magnesium indium selenide (Mg3In2Se6) (R3, No. 146) by DFT-r2SCAN => hole effective mass (harmonic mean over directions) 0.727 mₑ, Hill-averaged shear modulus GH 15.35 GPa, Young's modulus (Voigt–Reuss–Hill average) 39.78 GPa, C11 51.57 GPa, C12 24.27 GPa, C13 19.32 GPa